tetragonal La7Pt20B8 (0 0 1) [I4/mmm, tetragonal] by r2SCAN => work function 1.46 eV
alpha-zirconium monosilicide (1 1 0) [Pnma, orthorhombic] by PBEsol => work function 3.76 eV
tetragonal Hf3Pt2CuIn2Sb (1 0 0) [I-4m2, tetragonal] by r2SCAN => work function 4.16 eV
tetragonal Ru2NbGe (1 0 2) [I4/mmm, tetragonal] by r2SCAN => work function 4.01 eV
ScAg3In2 [P-62m], (10-10) surface by r2SCAN => work function 4.33 eV
orthorhombic Cr3O5 (0 1 1) [Cmcm, orthorhombic] by r2SCAN => work function 4.56 eV
La3Mg3Ni2Al [P-62m], (10-12) surface, no spin by PBEsol => work function 3.02 eV
Pt4CuAl [Cmmm], (010) surface by r2SCAN => work function 5.48 eV
orthorhombic CaReO4 (0 1 0) [Cmcm, orthorhombic] by r2SCAN => work function 4.35 eV
trigonal FeRh3Zn2 (0001) [P-3m1, trigonal] by r2SCAN => work function 4.57 eV
tetragonal ScRu2Ga (2 2 1) [P4/mmm, tetragonal] by r2SCAN => work function 3.94 eV
millerite (nickel monosulfide) [R3m, rhombohedral], (11-20) surface by r2SCAN => work function 5.60 eV